Computed values

[r2SCAN+rVV10] OH-terminated amorphous SiO₂ (4.1 OH/nm²), reaction (O)2Hf(NEtMe)2* + H2O → (O)2Hf(NEtMe)(OH)* + HNEtMe (co-reactant's ligand exchange; following O-H* + Hf(NEtMe)4 → O-Hf(NEtMe)3* + HNEtMe and then O-H* + O-Hf(NEtMe)3* → (O)2Hf(NEtMe)2* + HNEtMe; the grafted Hf is bonded to two O of the surface), 1.45 nm² surface cell (remark: one patch of a glass that a learned potential made; the reference surface relaxed to a lower form): Hf–O distance for the bond formed in the reaction, in the product = 1.94 angstrom
[r2SCAN+rVV10] hydroxylated m-HfO₂(1̄11) with 2.3 terminal and 2.3 bridging OH groups per nm², reaction O-Hf(NEt2)3* + H2O → O-Hf(NEt2)2(OH)* + HNEt2 (co-reactant's ligand exchange; following O-H* + Hf(NEt2)4 → O-Hf(NEt2)3* + HNEt2; the grafted Hf is bonded to two O of the surface), 1.31 nm² surface cell: Hf–O distance for the bond formed in the reaction, in the product = 2.06 angstrom